Computed values

Rh(CH2CHCH2)3 adsorbed on Rh(111) precovered with 5.1 O per nm², 1.57 nm² cell by RPBE//rev-vdW-DF2 (remark: the same calculation in rev-vdW-DF2 missed its lab check on clean surfaces; an adsorbed state may be short-lived; it may split as it lands; it binds differently on the clean surface) → E_ads − E_ads(clean surface), positive if weaker -0.19 eV
RuCl₄ on the (0001) surface of ruthenium precovered with 5.9 CH₃ species per nm², surface cell area 1.02 nm² by r2SCAN+rVV10//rev-vdW-DF2 (remark: the same calculation in rev-vdW-DF2 missed its lab check on clean surfaces; it may split as it lands; may be bound too weakly, as this method favours another spin) → E_ads − E_ads(clean surface), positive if weaker 2.11 eV
HI/Ir(111) with 3.1 acac nm⁻² preadsorbed, 1.61 nm² cell, acac: acetylacetonate by optB88-vdW//rev-vdW-DF2 (remark: the same calculation in rev-vdW-DF2 missed its lab check on clean surfaces; an adsorbed state may be short-lived; the layer has a lower arrangement that the search missed; the search may have missed a lower arrangement of the layer; the clean surface was searched harder than the layer; the clean surface's cell may differ in width; it binds differently on the clean surface) → E_ads − E_ads(clean surface), positive if weaker 0.38 eV
H₂ on I-precovered Mo(110) (6.2 I/nm²), surface cell area 1.12 nm² by RPBE//rev-vdW-DF2 (remark: the same calculation in rev-vdW-DF2 missed its lab check on clean surfaces; it may split as it lands) → E_ads − E_ads(clean surface), positive if weaker 0.33 eV
adsorbed SiHI₂ on the Si-terminated (110) surface of Mo₃Si at a preadsorbed Si coverage of 11.8 atoms nm⁻², surface cell area 1.35 nm² by optB88-vdW//rev-vdW-DF2 (remark: the same calculation in rev-vdW-DF2 missed its lab check on clean surfaces; an adsorbed state may be short-lived) → E_ads − E_ads(clean surface), positive if weaker 0.87 eV
Cu(dmap) adsorbed on Al-terminated θ-CuAl2(001) precovered with 10.9 O per nm², 1.83 nm² cell, dmap: 1-dimethylamino-2-propoxide by optB88-vdW//rev-vdW-DF2 (remark: the same calculation in rev-vdW-DF2 missed its lab check on clean surfaces; the surface itself rearranges; the layer rearranges into a lower form than its reference; the clean surface's cell may differ in width; it binds differently on the clean surface) → E_ads − E_ads(clean surface), positive if weaker -0.17 eV
Si₂Cl₆ on NiSi(111) with mixed Ni/Si termination and a Me-amd precoverage of 1.9 per nm², 1.54 nm² cell, Me-amd: N,N'-dimethylacetamidinate by optB88-vdW//rev-vdW-DF2 (remark: the same calculation in rev-vdW-DF2 missed its lab check on clean surfaces; the search may have missed a lower arrangement of the layer; the clean surface's cell may differ in width) → E_ads − E_ads(clean surface), positive if weaker -0.22 eV
AlI3 adsorbed on Al/Ni-terminated NiAl(110) precovered with 7.5 Cl per nm², 0.94 nm² cell by RPBE//rev-vdW-DF2 (remark: the same calculation in rev-vdW-DF2 missed its lab check on clean surfaces; it may split as it lands; it binds differently on the clean surface) → E_ads − E_ads(clean surface), positive if weaker 0.90 eV